First-principles data

Formula, Space group, Theory, Remark, Calculated energy band gap [eV]
Cs3Li2I5, #62, r²SCAN, -, 4.37
Zr4C3, R-3m, r²SCAN, -, 0.00
YSbO4, #13, HSE06, -, 4.39
BaAu2GeS4, #50, HSE06, -, 2.48
NaSrVO4, #63, HSE06, -, 5.29
Mg3CdS4, #215, HSE06, -, 3.77
Ti6V6N11, #12, r²SCAN, -, 0.00
Sr4Nd4N2H7F7, F-43m, HSE06, 4f levels left out, 2.60
Ac4Ni3Pt2Hf5Ge4As2F10, #160, HSE06, -, 0.29
Sr2Os2O7, #227, HSE06, -, 1.00
MoPO4, Pnma, r²SCAN, -, 1.81
Cr2Mo2N3, #164, HSE06, -, 0.00